Calculated properties

clean (111) surface of bixbyite Sc2O3, top Sc atom (originally bonded to 5 O) carrying 2 OCH3 (the surface has 2 H on its O atoms), simulation cell with a 1.67 nm² cross-section parallel to the surface / r2SCAN+rVV10 (remark: a state may be metastable) / Bader charge of the Sc atom: 2.06 e / total Bader charge of the ligands: -1.54 e / outward displacement of the Sc atom: -0.07 Å / length of the Sc atom's shortest bond to the surface: 1.97 Å / number of the Sc atom's remaining bonds to the surface: 3
gas-phase ligand-exchange reaction GaF3 + In(CH3)3 → Ga(CH3)F2 + In(CH3)2F / CCSD(T)//ωB97X-D3(BJ) (remark: not checked against measurements) / reaction enthalpy at 298 K: -57.4 kJ/mol
beta-silicon nitride, substitutional Os impurity at the Si site (OsSi), charge +1, spin 1/2, about Cs symmetry, nucleus: Os with 4 N at 1.84 to 1.96 Å, part of the defect and with the most spin / DD-PBE0 on HSE06 geometries / net spin on the atom (in its Voronoi cell): 0.572 electrons
a 2-atom Rh cluster on Si(111), with one CH3 on each top Si atom, lowest form found, unreacted with the surface / rev-vdW-DF2 (remark: the same calculation in r2SCAN+rVV10 missed its lab check; may include a change of the surface itself; an atom lies within the surface; the lowest form lies wholly beneath the top layer) / binding energy per atom against isolated adatoms (positive if bound): 0.35 eV / energy to detach one atom as an isolated adatom: 0.69 eV / energy per atom relative to the bulk metal: 0.86 eV / binding energy per atom against free atoms (positive if bound): 5.26 eV
amorphous ternary oxide containing indium and gallium in a mole ratio of 2 to 1, In atom (bonded to 6 O; to 5 O without the defect; 3.85 Å from the defect) at interstitial H (charge -1; as H on metal; nearest metals Ga at 1.6 Å, In at 2.5 Å, In at 2.8 Å, In at 3.0 Å and Ga at 3.2 Å) / DFT (r2SCAN) (remark: such values missed their lab check, which had only other elements; a learned potential made the glass; usually not the lowest form at this charge) / quadrupole coupling C_Q of ¹¹⁵In: 166 MHz / field-gradient asymmetry η: 0.47
amorphous 1:1:2 indium-gallium-zinc oxide, Ga atom (bonded to 6 O; 3.80 Å from the defect) at an O vacancy with one H 2.4 Å away (charge -1; as H on metal; the missing O was bonded to 1 In, 1 Ga and 2 Zn; the metals nearest to the vacant site are Zn at 1.5 Å, Zn at 1.6 Å, In at 2.0 Å, Ga at 3.0 Å and Ga at 3.6 Å) / HSE06 on r2SCAN geometries (remark: such values missed their lab check; a learned potential made the glass; it may ionize in a larger cell; metals trap two of the electrons, and in HSE06 such forms are almost never as stable as charge +1; includes a lasting rearrangement of the glass) / quadrupole coupling C_Q of ⁷¹Ga: 15.1 MHz
hydroxylated monoclinic HfO2(001), with 7.6 bridging OH per nm², band of the antisymmetric Hf-O stretch of OH bonded to two Hf (mixed with the symmetric Hf-O stretch of OH bonded to two Hf; Hf-O stretch of OH bonded to two Hf; 2 modes per cell) at the reacting site after the step O-H* + O-HfCl3* → (O)2HfCl2* + HCl (earlier: HfCl4 binds at O-H and loses Cl as HCl; one surface proton had also moved), 1.1 nm² cell / r2SCAN+rVV10 (remark: such values missed their lab check in r2SCAN+rVV10; the product may have lower forms; less sure, as it couples to atoms that were held) / harmonic wavenumber (intensity-weighted mean): 525 cm-1 / harmonic wavenumber with D in place of H: 497 cm-1
threefold-coordinated Si with a dangling bond and three Si neighbours near the interface of SiO2 with Si0.75Ge0.25(001) pseudomorphically strained to Si, 0.8 Å into the Si0.75Ge0.25 from interface 2, total charge 0, reaction: Si-F → bare Si + F in a nearby bond / HSE06 + transition-state theory with a kT/h prefactor (remark: one path at one site in one model; the bonds that change differ from those named; not checked against measurements) / log10 of the forward rate per second (at 125 °C): -19.5 / log10 of the forward rate per second (at 400 °C): -6.0
reaction Co(tmeda)Cl2* → CoCl2* + tmeda* on Si-terminated CoSi2(111) precovered with 5.4 CH3 per nm², 1.49 nm² cell, tmeda: tetramethylethylenediamine / harmonic transition-state theory on rev-vdW-DF2 (remark: this method missed its lab check on clean surfaces' barriers; the surface itself rearranges; DFT didn't follow the whole path; may be too fast, as any rise to the separated fragments isn't counted) / log10 of the forward rate constant in s⁻¹ (200 °C): 0.9 / log10 of the forward rate constant in s⁻¹ (300 °C): 2.9 / log10 of the forward rate constant in s⁻¹ (400 °C): 4.3
alpha-alumina, defect pair of a Cu interstitial and a substitutional Mg impurity at the Al site (Cu_i–Mg_Al), charge 0, atom: Mg with 6 O at 1.94 to 2.09 Å, 1 Cu at 2.15 Å and 1 Al at 2.48 Å, part of the defect / r2SCAN ΔSCF (remark: such values missed their lab check, which had only other elements; the frozen core may make Mg's shifts 10 to 20% too large) / core-level Mg 2p binding-energy shift (relative to Mg on Al's site at charge -1): 0.47 eV / initial-state part of the Mg 2p shift (relative to Mg on Al's site at charge -1): 0.74 eV / final-state (screening) part of the Mg 2p shift (relative to Mg on Al's site at charge -1): -0.27 eV
CH3F* dissociation to CH3* and F* on NiSi(010) with mixed Ni/Si termination (indexed with b < a < c) / optB88-vdW//rev-vdW-DF2 (remark: not checked against measurements) / reaction energy (each species adsorbed separately): -2.71 eV
amorphous ternary oxide containing indium and gallium in a mole ratio of 1 to 2, O atom (bonded to 2 In and 2 Ga; to 2 In and 1 Ga without the defect; 2.38 Å from the defect) at an O vacancy holding one H (charge -1; as H on metal; the missing O was bonded to 1 In and 2 Ga; nearest metals Ga at 1.5 Å, In at 1.6 Å, Ga at 2.3 Å, Ga at 3.3 Å and In at 3.4 Å) / HSE06 on r2SCAN geometries (remark: such values missed their lab check; a learned potential made the glass; metals trap two of the electrons, and in HSE06 such forms are almost never as stable as charge +1) / quadrupole coupling C_Q of ¹⁷O: -2.96 MHz